Within HSE12, orthorhombic ordered Hf₃Sc₀.₅In₀.₅N (space group Amm2) is found to have a computed Eg of 0.0 eV.
Within N12, chalcopyrite ZnGeN₂ is found to have an electron effective mass m* of 0.20 m₀.